triclinic NbCa3LiN4 (space group P-1, No. 2), gap: HSE06, wavelength: 800, thickness: 500 / r2SCAN with independent particles and HSE06's gap, at 800 nm / refractive index at 800 nm (for photon energies below the direct gap) 2.37 / optical birefringence at λ = 800 nm (provided ħω is below the direct bandgap) 0.128